DFT results

Formula, Case, Theory, Result
the transition state of the gas-phase oxidative addition Mo(CH2CHCHCH2)2 + CH4 → MoH(CH2CHCHCH2)2(CH3), triplet path, ωB97X-D3(BJ), magnitude of the imaginary wavenumber 949 cm⁻¹; bond length d_C–H of the additional bond between the two reacting species 2.22 Å; C-H MBO (additional reactant–reactant bond) 0.13; sum of Hirshfeld atomic charges Σq over the fragment from reactant 1 0.10 e; net unpaired spin population on the atoms from the first reactant 1.78
activated complex of the insertion WF₆(g) + GeH₂(g) → W(GeH₂F)F₅(g), elementary reaction 1 of 2 in the spin-singlet route, ωB97X-D3(BJ), magnitude of the imaginary wavenumber 133 cm⁻¹; sum of Hirshfeld atomic charges Σq over the fragment from reactant 1 0.06 e
the transition state of the gas-phase protolysis Ta(CH3)3Cl2 + HI → Ta(CH3)3ClI + HCl, singlet path, ωB97X-D3(BJ), magnitude of the imaginary wavenumber 333 cm⁻¹; sum of Hirshfeld atomic charges Σq over the fragment from reactant 1 -0.03 e
transition state for the gas-phase ligand-exchange reaction RuOF₄ + Al(CH₃)₂Cl → RuOClF₃ + Al(CH₃)₂F, elementary reaction 2 of 2 in the spin-singlet route, ωB97X-D3(BJ), magnitude of the imaginary wavenumber 123 cm⁻¹; sum of Hirshfeld atomic charges Σq over the fragment from reactant 1 -0.06 e
the transition state of the gas-phase oxidative addition Mo(EtCp)2 + NH3 → MoH(EtCp)2(NH2), triplet path, ωB97X-D3(BJ), magnitude of the imaginary wavenumber 1309 cm⁻¹; sum of Hirshfeld atomic charges Σq over the fragment from reactant 1 0.07 e; net unpaired spin population on the atoms from the first reactant 1.76
first transition state in the aqueous cleavage of the Hf-O bond of Hf(OH)3-OSi(OH)3 (a cluster model of a silicate of Hf) by F⁻, "3 further explicit waters, etchant at 1 mol/L, a path on which the metal first binds the new group; at this point: Hf-F forms", B3LYP-D4/C-PCM, magnitude of the imaginary wavenumber 103 cm⁻¹; Hf···F distance for the bond being formed 2.789 Å